Computed values

HSE06 predicts that the K(Al) defect in Al7BN8 [Cm, No. 8] (atomically ordered alloy, substitution at the 4b Wyckoff site, 4 neighbouring N atoms, average site–N distance 1.90 Å) (remark: this charge state isn't settled) has a closest potassium–nitrogen distance, charge state +4 of 2.43 angstrom, a displacement of K from the lattice site in charge state +4 of 1.84 angstrom, a closest potassium–nitrogen distance, charge state +2 of 2.24 angstrom, a displacement of K from the lattice site in charge state +2 of 0.98 angstrom, a closest potassium–nitrogen distance, charge state -1 of 2.29 angstrom and a displacement of K from the lattice site in charge state -1 of 0.37 angstrom.